Simulation summary

Sr2ScPt4Al3 (space group P-4m2) by r2SCAN -> N(E<sub>F</sub>) including spin-orbit coupling 0.52 per eV per atom
GaTa<sub>4</sub>Si (space group P4/mcc, No. 124) by r2SCAN -> lightness (L*) 78, CIELAB a* (+ red, − green) -1, CIELAB b* 2, CIELAB chroma C* 2